DD-RSH-CAM predicts that a Ni dopant on an Y site in orthorhombic yttrium fluoride (remark: this charge state isn't settled) has a nearest-neighbour distance d$_{NN}$ of Ni (neighbour: F), charge +3 of 1.71 Å, a nickel displacement from the lattice site in the +3 charge state of 0.70 Å, a nearest-neighbour distance d$_{NN}$ of Ni (neighbour: F), charge +1 of 1.83 Å, a nickel displacement from the lattice site in the +1 charge state of 0.65 Å, a nearest-neighbour distance d$_{NN}$ of Ni (neighbour: F), charge 0 of 1.84 Å and a nickel displacement from the lattice site in the 0 charge state of 0.62 Å.